Simulation summary

Compound & System & Functional & Remark & C_Q(¹⁷O) [MHz] & Quadrupole asymmetry parameter η \\
\hline
amorphous In-Ga oxide (In:Ga = 1:2) & O atom (bonded to 3 Ga; 3.14 Å from the defect) at interstitial H (charge +1; as a hydroxyl; nearest metals Ga at 2.5 Å, In at 2.6 Å, Ga at 2.7 Å, Ga at 2.8 Å and In at 3.2 Å) & DFT-r2SCAN & such values missed their lab check; a learned potential made the glass & 5.42 & 0.40 \\